DFT results

Compound	Method	Remark	Thermochemical threshold energy at 0 K [eV]
reaction VOF(g) + e⁻ → VO⁺(g) + F(g) + 2e⁻	r2SCAN-D4//ωB97X-D3(BJ)	not checked against measurements	13.15
gas-phase dissociative ionization e⁻ + PH2(iPr) → PH2 + iPr⁺ + 2 e⁻	CCSD(T)//ωB97X-D3(BJ)	not checked against measurements	10.25